DFT results

Formula & Space group & Method & Calculated E$_{g}$ [eV] \\
\hline
tetragonal Br$_{2}$Ca$_{2}$O$_{2}$Zn & I4/mmm & r2SCAN+rVV10 & 2.4 \\
orthorhombic BCuSSe & Pna2$_{1}$ & HSE06 & 2.8 \\